First-principles data

PBEsol predicts that cubic Tl2SnF6 [Fm-3m] (remark: without LO-TO splitting) has a highest phonon wavenumber at q = 0 (without LO–TO splitting) of 539 cm^-1.